DFT results

Within HSE06, self-trapped holes (peroxide, charge state +2) in amorphous In-Zn-O (In:Zn = 1:2) (on atoms within a few Å of an O site at the top of the valence band, originally bonded to Zn at 1.92 Å, Zn at 1.94 Å, In at 2.09 Å, Zn at 2.10 Å, Fermi level at the conduction band minimum, against the perfect film) (remark: a learned potential made the glass; not checked against measurements, and a related check on crystals missed; one site in one model) is found to have a defect formation energy E^f[X^q] for q = +2 of 2.87 eV.
Within scalar-relativistic Hartree-Fock, an isolated system of one neutral argon atom and one neutral tantalum atom (lowest electronic state found, spin-unrestricted) (remark: unlike r2SCAN's) is found to have a number of excess majority-spin electrons at a distance of 1.2 Å of 3, a number of excess majority-spin electrons at a distance of 1.6 Å of 5, a number of excess majority-spin electrons at a distance of 1.8 Å of 5, a number of excess majority-spin electrons at a distance of 2 Å of 5, a number of excess majority-spin electrons at a distance of 2.4 Å of 5 and a number of excess majority-spin electrons at a distance of 2.6 Å of 5.
Within r2SCAN, silicon-site arsenic adjacent to an interstitial oxygen atom (As<sub>Si</sub>–O<sub>i</sub>) in 4H-silicon carbide (P6<sub>3</sub>mc) (4H polytype, charge -1, on the Si site with 4 C at 1.88 to 1.89 Å) is found to have a mean QTAIM charge q(C) of 2 atoms 1.7 Å from the centre of the defect of -2.17 e, a mean QTAIM charge q(Si) of 2 atoms 2.1 Å from the centre of the defect of 2.79 e, a QTAIM charge of a single C atom 2.5 Å away from the defect centre of -2.70 e, a mean QTAIM charge q(Si) of 2 atoms 2.6 Å from the centre of the defect of 2.72 e, a QTAIM charge of a single C atom 2.7 Å away from the defect centre of -2.26 e and a QTAIM charge of a single C atom 2.8 Å away from the defect centre of -2.68 e.
Within PBE0-D3(BJ)//ωB97X-D3(BJ), the gas-phase dissociative electron attachment e⁻ + InPhCl2 → InPhCl + Cl⁻ (remark: not checked against measurements) is found to have a 0 K thermochemical limit for the reaction of 0.37 eV.
the clean TiC(100) surface with an adsorbed Ta_6 cluster (unreacted with the surface) was studied in PBEsol (remark: the same calculation in r2SCAN+rVV10 missed its lab check; a larger cell may hold a lower, longer shape), where its energy of the heaped or upright form less the flat-lying form equals 0.93 eV.
An O atom (bonded to 2 Ga and 1 Zn; 3.62 Å from the defect) at an O vacancy (charge +2; the missing O was bonded to 1 Ga and 3 Zn; nearest metals Zn at 2.1 Å, Zn at 2.2 Å, Zn at 2.3 Å, Ga at 2.4 Å and Zn at 3.5 Å) in amorphous Ga-Zn oxide (Ga:Zn = 1:5) was studied in LAK on r2SCAN geometries (remark: such values missed their lab check; a learned potential made the glass; includes a lasting rearrangement of the glass), where its C_Q (e²qQ/h) of ¹⁷O equals 3.76 MHz.
The reaction HfCl4 → HfCl3* + Cl* at a full inhibitor layer of isopropanol (bound by iPrOH → C3H7O* + ½ H2; 4.0 per nm²) on clean W(110) surface (1.48 nm² cell) was studied in rev-vdW-DF2//r2SCAN+rVV10 (remark: not checked against measurements; the inhibitors move aside, over an unknown barrier), where its reaction energy with the products still adsorbed, referenced to the separated reactants equals -0.75 eV.
Within rev-vdW-DF2, the band of the antisymmetric C-H stretch of CH3 bonded to N (the higher in wavenumber of 2 such; 3 modes per cell) at the reacting site before the step O-H* + O-Hf(NEtMe)3* → (O)2Hf(NEtMe)2* + HNEtMe (earlier: Hf(NEtMe)4 binds at O-H and loses NEtMe as HNEtMe) on amorphous SiO2 with 4.1 OH per nm² (1.5 nm² cell) (remark: not checked against measurements; one small patch, and a learned potential made the glass) is found to have a per-cell infrared absorption intensity for light polarized normal to the surface of 160 km/mol.
an isolated pair of neutral Cu and Hg atoms (lowest electronic state found, relative to the separate atoms) was studied in scalar-relativistic MP2 (remark: not checked against measurements), where its interaction energy at a separation of 2.4 Å equals -0.296 eV.
Within RPBE on r2SCAN geometries, substitutional La on the W site in amorphous WN (mean over sites) (remark: not checked against measurements; a learned potential made the glass; only 2 sites gave a value; sites were chosen for an easy hop of the host's atom) is found to have a binding energy with an adjacent tungsten vacancy, positive when binding is favorable of 0.14 eV.
The reaction Si-O + HCl → Si-Cl + H-O of one molecule with one Si-O bond in organosilicate glass (SiCOH) with 25% of its bridges as Si-CH<sub>2</sub>-Si (Si<sub>32</sub>C<sub>16</sub>O<sub>48</sub>H<sub>32</sub> model) (at one 1.62 Å bond picked as typical, with the attacked Si bonded to 4 O, and the leaving O to 2 Si at an angle of 144° to the bond, in the product) was studied in r2SCAN+rVV10 (remark: the glass is a bond-switching model; the attacked bond doesn't fully break), where its Si···O separation of the attacked centre and the leaving atom equals 2.05 Å, its distance of the molecule's chlorine atom from the attacked silicon atom equals 2.11 Å, its interatomic distance between the reacting molecule's Cl and the migrating H equals 3.53 Å and its r(leaving O···transferred H) equals 0.99 Å.
Within rev-vdW-DF2//r2SCAN+rVV10, the reaction O-[C6H15Si]* + MoO2Cl2 → O-MoOCl2(O[C6H15Si])* at a full inhibitor layer of butyl(dimethylamino)dimethylsilane (bound by SiMe2(nBu)(NMe2) + H* → SiC6H15* + C2H7N; 2.7 per nm²), less one molecule per cell, on amorphous Al<sub>2</sub>O<sub>3</sub> surface with an OH density of 7.2 nm⁻² (1.11 nm² cell) (remark: not checked against measurements; an unconfirmed saddle; one patch of a glass that a learned potential made; the reference layer relaxed to a lower form; the slab has a lower form) is found to have a transition-state energy relative to the separated reactants of 0.38 eV and an energy barrier with respect to the adsorbed state of 1.12 eV.
Within B3LYP-D4/C-PCM with no outer waters, the aqueous species RuF(OH)<sub>2</sub>(H<sub>2</sub>O)<sub>3</sub>⁺ (octahedral, triplet) is found to have a bond distance R(Ru–F) of 1.884 Å, a bond distance between ruthenium and the hydroxyl oxygen of 1.898 Å, a shortest ruthenium–water bond length of 2.094 Å and a Ru–H2O bond length (max) of 2.120 Å.
The reaction P-O + H2 → P-H + H-O of one molecule with one P-O bond in BPSG with an atomic ratio B:P:Si = 3:2:14 (modeled as Si<sub>28</sub>B<sub>6</sub>P<sub>4</sub>O<sub>75</sub>) (lowest found in a search over such bonds) was studied in rev-vdW-DF2 on r2SCAN+rVV10 geometries (remark: barely checked against measurements; the glass is a bond-switching model; probably about 0.2 eV too low, to judge by coupled cluster on molecules; a higher saddle may lie on the way; the H passes by way of another atom), where its energy of the transition state with respect to the separated reactants (free molecule and glass) equals 1.01 eV.
the gas-phase dissociative electron attachment e⁻ + Ru(C2Me2)(CO)3 → Ru(C2Me2)(CO)2⁻ + CO (C2Me2: 2-butyne) was studied in r2SCAN-D4//ωB97X-D3(BJ) (remark: not checked against measurements), where its 0 K thermochemical limit for the reaction equals 0.30 eV.
Within HSE06 on r2SCAN geometries, a Zn atom (bonded to 5 O; 3.41 Å from the defect) at an O vacancy (charge 0; the missing O was bonded to 1 Ga and 3 Zn; nearest metals Ga at 1.6 Å, Zn at 1.6 Å, Zn at 1.9 Å, Zn at 2.5 Å and Zn at 3.3 Å) in a-In–Ga–Zn–O with cation ratio In:Ga:Zn = 1:3:6 (remark: such values missed their lab check; a learned potential made the glass) is found to have an electric quadrupole interaction constant C_Q(⁶⁷Zn) of 15.5 MHz.